Task: estimate the PBEsol result for Pb$_{2}$CGe [P3m1, No. 156].
Answer: mean atomic volume 24 Å^3/atom